Calculated properties

Formula & Space group & Case & Theory & Remark & Result \\
\hline
ScAg₃AsPO₈ & Cm, No. 8 & - & PBEsol & doubtful & orientationally averaged effective hole mass (harmonic average) 3.005 m_0 \\
(112̄0)-oriented ordered Hg₀.₄Zn₀.₆Se₀.₆Te₀.₄ surface & R3m, No. 160 & 8.5 Å film & HSE12 & - & calculated energy gap 2.13 eV \\
IrAl₃ & Pnma, No. 62 & - & HSE06 & - & N(E) within ~0.4 eV of EF 0.193 states/eV per atom \\
ErAuCu₄ & F4̄3m, No. 216 & Y substituting for Er, 1 in 4 & PBEsol & - & energy of substitution -0.19 eV \\